With r2SCAN+rVV10, we obtain for Ca2InTaO6 (space group P21/c) a volume of 12 Å³/atom.